Calculated properties

With DFT-HSE06, we obtain for the Cd-Mg pair (CdGa–MgGa) in wurtzite GaN (most stable geometry for each charge state) (remark: the pair may not be bound; not checked against measurements) a CTL (-1/-2) referenced to the valence band edge, cell volume changed hydrostatically by -1.5% of 1.163 eV, a CTL (-1/-2) referenced to the valence band edge, cell volume changed hydrostatically by +1.5% of 1.146 eV, a defect level E(-1/-2) − Ev, (001) biaxial strain of -2% of 1.026 eV, a defect level E(-1/-2) − Ev, (001) biaxial strain of +2% of 1.136 eV, a Fermi level above EV at which the stable charge state changes between -1 and -2, for the lowest-energy defect orientation at -1% strain under uniaxial stress along [100] of 1.093 eV and a Fermi level above EV at which the stable charge state changes between -1 and -2, for the lowest-energy defect orientation at +1% strain under uniaxial stress along [100] of 1.139 eV.